Simulation summary

Cu deposited on Cu(111) by thermal ALD, precursor Cu(dmap)2, co-reactant (CH3)3CNH2, doses: 10 Pa for 2 s then 100 Pa for 10 s, with 5 s purges, dmap: 1-dimethylamino-2-propoxide by a mean-field microkinetic model on optB88-vdW//rev-vdW-DF2 (worse than guessing on published processes) (remark: this model missed its lab check; deposition by the precursor itself is probably false at low temperatures; the precursor already loosens a ligand as it lands; the model has no sink for the precursor's carbon, so any that stays limits growth; unlimited, CVD-like growth from an endless supply of gas) => net Cu growth per cycle (100 °C) 88 atoms/nm², net Cu growth per cycle (200 °C) 8300 atoms/nm², net Cu growth per cycle (300 °C) 120000 atoms/nm², net Cu growth per cycle (400 °C) 120000 atoms/nm²